Computed values

Crystal  System  Functional  Remark  Transition-state energy referenced to the vapour-phase reactant [eV]  ETS(covered) − ETS(clean), both relative to the gas phase [eV]
reaction Ru(CH2CHCHCH2)(PhEt)* → Ru(cyclo[C(CHCH3)CHCHCHCHCH])(CH2CHCHCH2)* + H* on Ru(0001) precovered with 7.5 CO per nm²  1.59 nm² cell, PhEt: ethylbenzene  r²SCAN+rVV10//rev-vdW-DF2  the same calculation in rev-vdW-DF2 missed its lab check on clean surfaces' barriers  -1.98  1.47